At the VASP (PBEsol, Makov-Payne) level, threefold-coordinated oxygen vacancy adjacent to Sn in polar HfO₂ at Δμ(O) = −4 eV shows a thermal ionization energy of the first trapped electron of 2.67 eV, an optical trap depth E_opt for the first electron of 3.86 eV and a binding energy of 0.162 eV.